## InBa2O3Cl [P4/nmm], holes
r2SCAN + spin-orbit coupling results
maximum PF/τ at 300 K: 7.4 ×10¹⁰ W/(m K² s)
maximum PF/τ at 600 K: 13 ×10¹⁰ W/(m K² s)
maximum PF/τ at 900 K: 22 ×10¹⁰ W/(m K² s)

## BiSiTe3 [R-3], electrons
r2SCAN + spin-orbit coupling results
remark: The undoped crystal's own electrons and holes change the coefficient by 10 μV/K or more up to 10¹⁸ per cm³ at 600 K and up to 10¹⁹ at 900 K, and the second set's often at heavier doping and lower temperature too. Those values hang on the gap, and on giving electrons and holes the same relaxation time. r2SCAN usually makes a gap too narrow. HSE06 gives these bands a gap of 0.39 eV
maximum PF/τ at 300 K: 3.7 ×10¹⁰ W/(m K² s)
maximum PF/τ at 600 K: 12 ×10¹⁰ W/(m K² s)
maximum PF/τ at 900 K: 20 ×10¹⁰ W/(m K² s)

## LaInOSe2 [P4/nmm], electrons
r2SCAN + spin-orbit coupling results
remark: The undoped crystal's own electrons and holes change the coefficient by 10 μV/K or more up to 10¹⁸ per cm³ at 900 K, and the second set's often at heavier doping and lower temperature too. Those values hang on the gap, and on giving electrons and holes the same relaxation time. r2SCAN usually makes a gap too narrow. HSE06 gives these bands a gap of 1.59 eV
(PF/τ)_max (300 K, abs(S) ≥ 100 μV/K): 4.3 ×10¹⁰ W/(m K² s)

## Ag2ZrTe3 [C2/m], electrons
r2SCAN + spin-orbit coupling results
remark: The undoped crystal's own electrons and holes change the coefficient by 10 μV/K or more up to 10¹⁹ per cm³ at 600 K and up to 10²⁰ at 900 K, and the second set's often at heavier doping and lower temperature too. Those values, of which some even have their sign reversed, hang on the gap, and on giving electrons and holes the same relaxation time. r2SCAN usually makes a gap too narrow. HSE06 gives these bands a gap of 0.77 eV
maximum PF/τ at 300 K: 11 ×10¹⁰ W/(m K² s)
maximum PF/τ at 600 K: 18 ×10¹⁰ W/(m K² s)
maximum PF/τ at 900 K: 21 ×10¹⁰ W/(m K² s)

## SnHgRb2Te4 [I-42m], negative charge carriers (e⁻)
HSE06 + spin-orbit coupling results
maximum PF/τ at 300 K: 6.0 ×10¹⁰ W/(m K² s)
maximum PF/τ at 600 K: 18 ×10¹⁰ W/(m K² s)
maximum PF/τ at 900 K: 26 ×10¹⁰ W/(m K² s)

## ilmenite-type SnZnO3, negative charge carriers (e⁻)
HSE06 + spin-orbit coupling results
maximum PF/τ at 300 K: 2.0 ×10¹⁰ W/(m K² s)
maximum PF/τ at 600 K: 5.6 ×10¹⁰ W/(m K² s)
maximum PF/τ at 900 K: 10 ×10¹⁰ W/(m K² s)

## InCuSeS [I212121], negative charge carriers (e⁻)
r2SCAN + spin-orbit coupling results
remark: The undoped crystal's own electrons and holes change the coefficient by 10 μV/K or more up to 10¹⁸ per cm³ at 600 K and up to 10¹⁹ at 900 K, and the second set's often at heavier doping and lower temperature too. Those values hang on the gap, and on giving electrons and holes the same relaxation time. r2SCAN usually makes a gap too narrow. HSE06 gives these bands a gap of 0.97 eV
(PF/τ)_max (600 K, abs(S) ≥ 100 μV/K): 2.4 ×10¹⁰ W/(m K² s)
(PF/τ)_max (900 K, abs(S) ≥ 100 μV/K): 4.7 ×10¹⁰ W/(m K² s)

## HgTl2SiSe4 [I-42m], negative charge carriers (e⁻)
HSE06 + spin-orbit coupling results
(PF/τ)_max (300 K, abs(S) ≥ 100 μV/K): 4.0 ×10¹⁰ W/(m K² s)

## CoAsS [Pmn21], negative charge carriers (e⁻)
HSE06 + spin-orbit coupling results
(PF/τ)_max (300 K, abs(S) ≥ 100 μV/K): 7.5 ×10¹⁰ W/(m K² s)

## AgAlTeS [Cc], electrons
HSE06 + spin-orbit coupling results
maximum PF/τ at 300 K: 1.7 ×10¹⁰ W/(m K² s)
maximum PF/τ at 600 K: 5.9 ×10¹⁰ W/(m K² s)
maximum PF/τ at 900 K: 16 ×10¹⁰ W/(m K² s)

## YP5 [P21/m], negative charge carriers (e⁻)
HSE06 + spin-orbit coupling results
maximum PF/τ at 300 K: 3.7 ×10¹⁰ W/(m K² s)
maximum PF/τ at 600 K: 10 ×10¹⁰ W/(m K² s)
maximum PF/τ at 900 K: 20 ×10¹⁰ W/(m K² s)

## Ta3SBr7 [Cm], negative charge carriers (e⁻)
HSE06 + spin-orbit coupling results
maximum PF/τ at 300 K: 9.7 ×10¹⁰ W/(m K² s)
maximum PF/τ at 600 K: 12 ×10¹⁰ W/(m K² s)
maximum PF/τ at 900 K: 11 ×10¹⁰ W/(m K² s)